Computed values

| formula | symmetry | case | functional | surface energy [J/m^2] |
|---|---|---|---|---|
| SrPtSi (strontium platinum silicide) | #198 | (412)-oriented surface | r2SCAN | 1.21 |
| cubic Cs₂NaSbCl₆ | - | (111)-oriented surface | r2SCAN+rVV10 | 0.28 |
| Zr₆C₅ (zirconium carbide) | #12 | (101̄)-oriented surface | r2SCAN | 1.83 |
| Hf2TaMn3 | P63/mmc | (10-11) surface | r2SCAN+rVV10 | 2.60 |